Simulation summary

Calculations on AlCsF4 (#88) with DFT-r2SCAN yield a calculated band gap of 7.89 eV.